First-principles data

1. 2H-AgGaO2: GGA-PBEsol lattice constant a 2.988 Å, lattice constant c 12.34 Å, density 7.293 g/cm³, mean distance to the nearest neighbour 2.018 Å
2. monoclinic HfTi2PdNi3P4 in Pm, No. 6: MS-B86bl density of states within about 0.4 eV of the Fermi level 0.342 states/eV per atom